With WC, we obtain for a MgBe2P2(11-20) slab in P-3m1 (thickness t = 9.1 Å) an electron affinity of 3.86 eV.
With hybrid DFT (HSE06), we obtain for germanium replacing niobium in niobium tetratelluride in C2/c (substituted fraction x = 1/6) (remark: doubtful: it includes the strain energy of another functional's geometry) a substitution energy of 3.03 eV.
Calculations on bismuth replacing selenium (next to 4 Zn) in HgZn5Se2Te4 in P3 (with 16.7% bismuth) with hybrid DFT (HSE06) yield a calculated largest eigenvalue gap in the neighborhood of the Fermi level of 1.289 eV and a calculated E_LUMO − E_HOMO of 0.000 eV.
With HSE06+D3, we obtain for an atomically thin sheet of ordered WS1.5Te0.5 in P2/m (thickness of 2 layers) an electron band mass of 0.53 m_0.
Calculations on a UGe3(1 1 1) slab in Pm-3m (thickness t = 4.8 Å) with r²SCAN+SOC yield a surface energy σ of 1.28 J/m².
Calculations on Al substituting for In (site 4 of 4) in CdIn4P4S in R3m (1 in 16) with DFT (PBEsol) yield a substitution energy of -0.65 eV.
Calculations on a PdAu2Sn4(0 1 0) slab in C2/m (thickness t = 4.2 Å) with PET-OMat-S (machine-learned potential) yield a surface energy σ of 0.55 J/m².
Calculations on the (001) surface of HfCrP in Pnma (11.2 Å film) with DFT (PBEsol) yield a mean nearest-neighbour (NN) spacing of 2.452 Å, a film thickness t from the outermost nuclear positions of 9.831 Å and a shortest interatomic contact of 2.360 Å.